Calculated properties

## Ti4RbGe4Te4 (Cmmm, no. 65)
r2SCAN results
net magnetic moment: 0.0 μB per atom